Q: What does DFT (LDA) give for ordered Zn₀.₅Cd₀.₅O (P4/mmm) (uniaxial [001] strain of +1.2%)?
A: The DOS within ~0.2 eV of EF is 0.112 states/eV per atom.

Q: What does DFT (PBEsol) give for CdSb₂ (P3̄m1) (remark: without LO-TO splitting)?
A: The highest phonon wavenumber at q = 0 (without LO–TO splitting) is 136 cm⁻¹.

Measurements on MgSe (zinc blende, F-43m) find a band gap of 4.05 eV (300 K).
Task: estimate the DFT (r2SCAN) result for magnesium selenide (MgSe) (P3m1).
Answer: calculated min. direct gap 3.345 eV

Task: estimate the DFT (r2SCAN) result for Ag2AlBSe4 (I-4).
Answer: volume per atom 21.8 Å³/atom

Q: What does DFT (r2SCAN) give for Rb₂AuAgTe₂ (C2/m)?
A: The enthalpy of formation is -0.76 eV/atom.

Q: What does DFT (PBEsol) give for ScPt₅S (P4/mmm)?
A: The DOS within ~0.2 eV of EF is 0.414 states/eV per atom, the Voigt–Reuss–Hill shear modulus is 56.20 GPa, the E_VRH is 154.4 GPa, the C11 is 271.0 GPa, the C12 is 199.4 GPa and the C13 is 160.1 GPa.

Q: What does DFT (r2SCAN) give for Sn₂Si₃C₄Ge (R3m)?
A: The DOS within ~0.2 eV of EF is 0.095 states/eV per atom.

Q: What does DSH give for GaAlB₂N₄ (Pm)?
A: The calculated min. direct gap is 6.046 eV.

Task: estimate the DFT (r2SCAN) result for NaCaLuH₆ (P6̄).
Answer: enthalpy of formation -0.62 eV/atom

Task: estimate the hybrid DFT (HSE06) result for Mn2P (I4/mcm) (+3.6% shear strain between [001] and [110]) (remark: without LO-TO splitting).
Answer: highest phonon wavenumber at q = 0 (without LO–TO splitting) 522 cm⁻¹

Task: estimate the WC result for MgPd₂As (Fm3̄m).
Answer: lowest zone-center optical phonon frequency (negative if imaginary) 93.77 cm⁻¹

Q: What does rVV10 give for WVMo₂S₈ (P6̄m2) (using the WHfMo₂S₈ cell parameters)?
A: The lowest zone-center optical phonon frequency (negative if imaginary) is 16.50 cm⁻¹.

Q: What does DFT (PBEsol) give for Al₂WO₆ (P3̄1m) (external pressure of 7.5 GPa)?
A: The lowest zone-center optical phonon frequency (negative if imaginary) is 263.3 cm⁻¹, the lattice thermal conductivity at room temperature, averaged over x, y and z is 30.73 W m⁻¹ K⁻¹, the basal-plane (⊥ c) lattice thermal conductivity at room temperature is 29.08 W m⁻¹ K⁻¹, the phonon thermal conductivity along the c-axis at room temperature is 34.02 W m⁻¹ K⁻¹ and the lattice thermal conductivity (κxx + κyy + κzz)/3 at room temperature with one isotope per element is 31.12 W m⁻¹ K⁻¹.

Q: What does DFT (PBEsol) give for ordered Ta₀.₁₂₅Nb₀.₈₇₅ (P4/mmm) (remark: without LO-TO splitting)?
A: The highest phonon wavenumber at q = 0 (without LO–TO splitting) is 218 cm⁻¹.

Q: What does DFT (r2SCAN) give for ordered WSi₀.₇₅Ge₀.₂₅ (C2/m)?
A: The DOS within ~0.2 eV of EF is 0.539 states/eV per atom.

Task: estimate the SevenNet-l3i5 (machine-learned potential) result for Zr₄PdHg (P4/mmm) (remark: without LO-TO splitting).
Answer: highest phonon wavenumber at q = 0 (without LO–TO splitting) 183 cm⁻¹

Task: estimate the hybrid DFT (HSE06) result for InGa3N3As (Cm) (+2% biaxial strain in the (010) plane).
Answer: calculated VBM–CBM gap 0.00 eV

Q: What does DFT (r2SCAN) give for InAl₃As₂SbP (Pm) (using the InGa₃As₂SbP cell parameters) (remark: without LO-TO splitting)?
A: The highest phonon wavenumber at q = 0 (without LO–TO splitting) is 380 cm⁻¹.

Q: What does hybrid DFT (HSE06) give for HgCd₃STe₃ (P3m1) (using the HgZn₃STe₃ cell parameters)?
A: The calculated min. direct gap is 0.787 eV.

Q: What does PBEsol+SOC give for CoPtAl₂ (P2₁)?
A: The calculated VBM–CBM gap is 0.00 eV.

Q: What does DFT (PBEsol) give for YPd2AlGa2 (P-3m1) (on the lattice of YPd2ZnGa2)?
A: The phonon-limited in-plane resistivity ρab at room temperature is 27.45 μΩ cm, the phonon-limited electrical resistivity ρc at room temperature is 37.66 μΩ cm, the electron-phonon coupling strength λ is 0.689 and the electron mean free path at room temperature is 4.197 nm.

Q: What does DFT (PBEsol) give for MgPt₂Sn (I4/mmm)?
A: The volume per atom is 16.6 Å³/atom.

Q: What does TASK give for Mg₂Cd₂Se₂TeS (P1)?
A: The hole conductivity effective mass (directional harmonic mean) is 0.555 m_0.

Task: estimate the SevenNet-l3i5 (machine-learned potential) result for MgCdPtO4 (Imma).
Answer: compression modulus 125 GPa